Calculated properties

Crystal & Space group & Case & Theory & Remark & Result \\
\hline
a-In-Zn-O (cation ratio In:Zn = 5:1) & - & Zn atom (bonded to 5 O; 3.00 Å from the defect) at an O vacancy (charge +2; the missing O was bonded to 2 In and 1 Zn; nearest metals Zn at 2.3 Å, In at 2.3 Å, In at 2.5 Å, Zn at 3.0 Å and Zn at 3.1 Å) & HSE06 on r²SCAN geometries & such values missed their lab check; a learned potential made the glass & C_Q(⁶⁷Zn) -18.2 MHz \\
a-In-Zn-O (cation ratio In:Zn = 2:1) & - & O atom (bonded to 4 In; 3.10 Å from the defect) at interstitial H (charge +1; as a hydroxyl; nearest metals In at 2.6 Å, In at 2.6 Å, In at 2.6 Å, In at 2.7 Å and Zn at 2.8 Å) & HSE06 on r²SCAN geometries & such values missed their lab check; a learned potential made the glass; includes a lasting rearrangement of the glass & ¹⁷O quadrupolar coupling constant C_Q 2.31 MHz \\
bare Rh(111) & - & Mo atom (bonded to 5 Cl, and to 3 Rh of the surface) of intact adsorbed MoCl5, coverage 1.01 per nm² & r²SCAN on r²SCAN+rVV10 geometries & includes a rearrangement of the slab & ground-state Bader charge of Mo 1.58 e; Bader atomic charge q(Mo) in the core-hole final state, hole charge counted 1.13 e; ground-state spin moment on the molybdenum atom 1.15 μ_B; Mo local magnetic moment (spin part, with core hole) 0.07 μ_B; Bader electron gain ΔN of the adsorbate in response to core ionization (overestimates the transferred charge) 1.24 \\
dissociation of adsorbed Al(CH3)2Cl2 into adsorbed Al(CH3)Cl2 and CH3 on the Al-terminated Ni2Al3(10-11) surface & - & - & harmonic transition-state theory on r²SCAN+rVV10//rev-vdW-DF2 & the same calculation in rev-vdW-DF2 missed its lab check on barriers & decadic logarithm of the forward rate coefficient in s⁻¹ at 200 °C 7.5; decadic logarithm of the forward rate coefficient in s⁻¹ at 300 °C 8.2; decadic logarithm of the forward rate coefficient in s⁻¹ at 400 °C 8.6; 300 °C reverse rate constant per site at unit coverages, log10(k/s⁻¹) 1.8 \\
amorphous multicomponent oxide with In, Ga and Zn cations in a mole ratio of 1:4:1 & - & Zn atom (bonded to 5 O; 2.66 Å from the defect) at an O vacancy holding two H (charge +2; as one H on metal and a hydroxyl; the missing O was bonded to 3 Ga and 1 Zn; nearest metals Ga at 1.8 Å, Ga at 2.0 Å, Ga at 2.4 Å, Zn at 2.7 Å and Ga at 3.5 Å) & DFT (r2SCAN) & such values missed their lab check; a learned potential made the glass & C_Q(⁶⁷Zn) -28.7 MHz; quadrupole asymmetry parameter η 0.67 \\
F-doped silicon oxide (SiOF) with 7 at.% F (amorphous Si36F8O68 model) & - & reaction Si-F + H2S → Si-SH + HF of one molecule with one Si-F bond, at one 1.58 Å bond picked as typical, with the attacked Si bonded to F at 1.58, O at 1.60, O at 1.60 and O at 1.62 Å, and the leaving F to 1 Si & transition-state theory on r²SCAN+rVV10 & not checked against measurements; the glass is a bond-switching model; no tunnelling or back reaction & log10 of the attempt frequency in s⁻¹ at 900 °C, including the zero-point energy factor 11.5 \\
AlN & - & titanium replacing aluminum next to carbon replacing nitrogen, charge -1, spin 1/2, about Cs symmetry, nucleus: Ti with 1 C at 1.93 Å and 3 N at 2.02 to 2.10 Å, part of the defect and with the most spin & DD-PBE0 on HSE06 geometries & transition-metal guests' couplings missed their lab check; much of the isotropic part may be the PAW potential's error; the orbital term is left out, and may be large & A_iso(⁴⁷Ti) 38.6 MHz \\
an O vacancy near the interface of amorphous Al2O3 on monolayer WSe2 & - & 2.1 Å into the amorphous Al2O3 from interface 2, at a site bonded to 3 Al & HSE06+D3(BJ) & one site in one model; this method missed its lab check & isotropic Al-27 hyperfine coupling constant of the atom with the largest spin density, charge state +1 446.6 MHz \\
Zr-O bond breaking by HF2⁻(aq) in ZrO2 modeled as a Zr(OH)3-OZr(OH)3 cluster & - & 3 further explicit waters, etchant at 1 mol/L, a path on which the metal first binds the new group & ωB97M-V/SMD//B3LYP-D4 & this method missed its lab check; the metal has fewer neighbors than in many solids, so may react far more easily than its film; the metal may hold too few waters; ωB97M-V's barriers on metals are below measured ones; forms with a further bridge, which can be much lower, were left out & gas-phase electronic contribution to the activation free energy at 25 °C 37.6 kJ mol⁻¹; ΔΔG‡_solv (continuum model, 25 °C) 10.7 kJ mol⁻¹; ΔZPE term of the free-energy barrier ΔG‡ at 25 °C -0.7 kJ mol⁻¹; thermal enthalpy term in the activation free energy at 25 °C -2.2 kJ mol⁻¹; −TΔS‡ at 25 °C 4.0 kJ mol⁻¹ \\
the aqueous cleavage of the Si-Si bond of Si(OH)3-SiH2F (a cluster model of silicon) by OH⁻ & - & 3 further explicit waters, etchant at 1 mol/L, associative path & DLPNO-CCSD(T)/CBS//B3LYP-D4 plus ωB97M-V/SMD solvation & this method missed its lab check & Δ‡G at 25 °C (greatest increase from the reactants or any preceding local minimum) 51.6 kJ mol⁻¹; per-bond log10 TST rate (rate in s⁻¹) for 1 M etchant at T = 25 °C 3.7 \\
gaseous Ir(CH3O)3F3 & - & - & ωB97M-V//ωB97X-D3(BJ) & the doublet is spin-contaminated, so the true gap may be twice this; strong spin-orbit coupling is left out & doublet–quartet gap, E_doublet − E_quartet 16.6 kJ mol⁻¹ \\
bare Mo(110) & - & N atom (bonded to 2 C and Zr, and to Mo of the surface; one of 3 alike) of intact adsorbed Zr(NEtMe)4, coverage 0.65 per nm² & PBEsol ΔSCF on r²SCAN+rVV10 geometries & its lab check passed, but had no case like this & N 1s binding energy (referenced to the Fermi level, calibrated to one measured line) 398.71 eV \\
cubic perovskite SrTiO3 & - & palladium replacing titanium & DFT (r2SCAN) & this charge state isn't settled & nearest-neighbour distance d_NN of Pd (neighbour: O), charge -1 1.99 Å; displacement of Pd from the lattice site in charge state -1 0.00 Å; nearest-neighbour distance d_NN of Pd (neighbour: O), charge -2 2.11 Å; displacement of Pd from the lattice site in charge state -2 0.00 Å \\
sublimation 1/2 Al2(CH2SiMe3)4(dmae)2(s) → AlC12H32NOSi2(g) (CH2SiMe3 has SMILES C[Si](C)(C)[CH2-]) & - & molecular crystal, space group C2/c, 2 formula units per primitive cell, hypothetical packing copied from the In analogue & r²SCAN-D4//rev-vdW-DF2 & the same calculation in rev-vdW-DF2 missed its lab check on differences between like compounds & electronic energy change on sublimation (no vibrational terms) 139.2 kJ mol⁻¹; sublimation enthalpy at 298 K from the static energy with a −2RT correction 134.2 kJ mol⁻¹ \\
an adatom of Ni on free-standing monolayer WS2 (2H) under 4% biaxial tension & - & - & r²SCAN+rVV10 & not checked against measurements & binding energy of the free neutral atom to the sheet (positive if bound) 3.14 eV \\
monoclinic HfO2 & P21/c & lutetium replacing hafnium next to carbon replacing oxygen, in its lowest form at each charge & DFT (r2SCAN) & not checked against measurements & defect relaxation volume in charge state +3 at E_F = E_VBM 8.3 Å3; relaxation volume in charge state +3 with the Fermi level at the conduction band minimum 10.9 Å3; biaxial strain coefficient of the formation energy ((001) plane, tensile strain positive) in charge state +3, Fermi energy at the valence-band maximum -157 meV/%; strain derivative of the defect formation energy under uniaxial tension along [100], charge state +3, Fermi level at the VBM 13 meV/% \\
fluorine-terminated m-ZrO2(-111) with a F surface density of 18.0 nm⁻² & - & ligand transfer F* + BCl3 → Cl* + BFCl2, which hands Cl to a top Zr atom (originally bonded to 5 F and 3 O; already with 1 Cl in place of as many F), 1.33 nm² cell & r²SCAN+rVV10 & a surface atom is also pulled from its site; the product has a lower form; the starting surface has a lower form; the surface is metastable, as it has a lower form & length of the newly formed Cl-Zr bond in the product 2.31 Å \\
Al(C2H5)2 adsorbed on Al/Cu-terminated θ-CuAl2(101) & - & - & rev-vdW-DF2 & - & shortest interfacial Al–Cu bond, adsorbate Al to surface Cu 2.43 Å; shortest Al-Al bond length at the adsorbate/surface interface 2.93 Å; intramolecular Al–C bond length of the adsorbed species 1.99 Å; C-C bond length of the adsorbed species 1.54 Å \\
reaction SiH4* + F* → SiH3* + HF* on Si-terminated Mo3Si(110) precovered with 17.7 F per nm² & - & 1.35 nm² cell & rev-vdW-DF2 & this method missed its lab check on clean surfaces' barriers; the surface itself rearranges; the layer rearranges into a higher form than its reference, and a lower one may exist; only an estimate, as no saddle converged; it binds differently on the clean surface & transition-state destabilisation relative to the clean surface, both energies referenced to the gas (positive = less stable) 3.42 eV \\
bixbyite Y2O3 & - & silicon replacing yttrium next to nitrogen replacing oxygen, charge +3, C1 symmetry, local vibrational mode: the highest of 5, mainly a stretch of O-N & DFT (r2SCAN) & its lab check passed, but had no case like this & harmonic wavenumber shift Δν for ¹⁵N-for-¹⁴N substitution at the defect's nitrogen atom -16.9 cm^-1; change in harmonic vibrational frequency on ¹⁸O labelling of one ¹⁶O lying 1.40 Å from the N of the defect -25.1 cm^-1 \\
amorphous multicomponent oxide with In, Ga and Zn cations in a mole ratio of 2:3:1 & - & Ga atom (bonded to 4 O; 2.54 Å from the defect) at interstitial H (charge +1; as a hydroxyl; nearest metals Ga at 2.5 Å, In at 2.6 Å, Ga at 2.7 Å, In at 2.9 Å and Ga at 2.9 Å) & DFT (r2SCAN) & not checked against measurements; a learned potential made the glass; without the cell's charged background, about 0.2 eV higher per unit of positive charge; with the core hole its sign may differ & Ga 1s binding energy shift in the initial-state approximation, relative to the Ga mean in the pristine film 0.13 eV; initial-state gallium 1s core-electron binding energy minus that of the same atom without the defect -0.05 eV \\
HfZrO4 & Pc & C on O's site next to La on Zr's site, an ordered alloy, in its lowest form at each charge & hybrid DFT (HSE06) & the supercell may bias an open shell's anisotropy; not checked against measurements & formation energy sensitivity to equibiaxial tensile strain in the (001) plane for the defect with charge 0, ∂E_form/∂ε -236 meV/%; ∂E_form/∂ε for [100] uniaxial loading with free lateral relaxation, tensile strain positive, charge 0 -97 meV/% \\
ZrC & Fm-3m & solute Bi atoms, rich limits set by the pure elements or spontaneous vacancies, ignoring other compounds & DFT (r2SCAN) & this method missed its lab check; this route is in doubt & Q (V_Zr mechanism, equilibrium, Zr-rich, from the most stable site) 11.28 eV; equilibrium activation energy for diffusion by the Zr vacancy mechanism, relative to its most stable site (C-rich limit) 8.78 eV \\
unpassivated MgO(100) surface & - & reaction Mg* + 2 HCl(g) + PEt3(g) → Mg vacancy holding 2 H + MgCl2(PEt3)(g) at a top Mg atom (originally bonded to 5 O), 1.41 nm² cell & ωB97M-V//r²SCAN+rVV10 & not checked against measurements & energy of the overall reaction per atom removed -0.13 eV \\
SiO2 & - & recoil event initiated on the silicon sublattice, α-quartz structure, bonded to 4 O, 180-atom cell at 0 K, kicked along [-0.41 0.18 0.24 -1], 51° from pointing at a bonded neighbour, on a line that passes 1.2 Å from the O atom 1.1 Å ahead, one trajectory after a recoil of 32.6 eV & RPBE on r²SCAN geometries & not checked against measurements & stored energy E_stored of the displacement damage after structural relaxation 9.52 eV \\
amorphous GeSe network & - & reaction Ge-Se + NH3 → Ge-NH2 + H-Se of one molecule with one Ge-Se bond, at one 2.4 Å bond picked as typical, with the attacked Ge bonded to 4 Se, and the leaving Se to 2 Ge at an angle of 98° to the bond, before the molecule comes & r²SCAN+rVV10 & a learned potential made the glass & net charge on the attacked Ge by Bader partitioning 0.94 e; QTAIM charge of the leaving Se atom -0.54 e \\
alpha-quartz GeO2 & - & yttrium replacing germanium next to fluorine replacing oxygen, charge -1, spin 1/2, about C1 symmetry, nucleus: O with 2 Ge at 1.74 to 1.77 Å, 1.77 Å from the atom with the most spin & r²SCAN on HSE06 geometries & this charge is never the stable one; in a test radical the isotropic part was over 25% off the all-electron value & a_iso(¹⁷O) -35.9 MHz; uniaxial hyperfine constant b of the oxygen-17 nucleus (A∥ = a + 2b) -11.2 MHz \\
3C-SiC & F-43m & interstitial carbon, 3C polytype, charge +1, D2 but nearly D2d symmetry, atom: the defect's C, with 1 C and 2 Si as neighbours & DFT (r2SCAN) & - & on-site force constant along the stiffest axis (all other atoms fixed) 60.0 eV/Å²; intermediate principal value of the onsite force-constant tensor Φ_ii (all other atoms clamped) 29.4 eV/Å²; on-site IFC (softest axis, other atoms fixed) 6.92 eV/Å² \\
S-substituted 3C-SiC (F-43m) at a doping level of 1.5×10²¹ atoms/cm³ (3.12% of C lattice positions) & - & periodic array of neutral dopants, at the undoped r2SCAN lattice, no spin-orbit coupling & TASK on r²SCAN geometries & not checked against measurements; the mass is rough, as the band is strongly mixed & Fermi-surface band velocity as a fraction of the undoped band's, corrected for folding by the dopant superlattice 1 \\
c-CeO2(110) (fluorite, Fm-3m, free-standing slab, 8 cation layers) & - & with 2 H2O taken up on each face per 42 Å² cell & r²SCAN+rVV10 & not checked against measurements & surface stress σ_s parallel to the 5.43 Å side of the cell (+ tensile, − compressive) -0.46 N/m; unsigned shear surface stress along the cell's 5.43 Å side 0.04 N/m \\
amorphous multicomponent oxide with In, Ga and Zn cations in a mole ratio of 2:1:2 & - & O atom (of a hydroxyl; neighbours Zn at 2.03 Å (which has 5 O), Zn at 2.20 Å (4 O), In at 2.28 Å (5 O); H at 0.968 Å; 0.97 Å from the defect) at interstitial H (charge +1; as a hydroxyl; nearest metals Zn at 2.5 Å, Zn at 2.6 Å, In at 2.8 Å, In at 2.8 Å and In at 3.2 Å) & HSE06 on r²SCAN geometries & such values missed their lab check; a learned potential made the glass; includes a lasting rearrangement of the glass & ¹⁷O quadrupolar coupling constant C_Q -5.96 MHz; quadrupole asymmetry parameter η 0.55 \\
Si & - & interstitial oxygen next to a substitutional gold impurity, net spin 1 μB at charge 0 and 0 μB at charge -1 & DD-r²SCAN + one-dimensional multiphonon theory with HSE06 coupling & other routes probably dominate; such values missed their lab check badly, and real capture can be far faster & direct nonradiative multiphonon electron capture cross section at T = 300 K, initial charge state 0 3.1e-19 cm² \\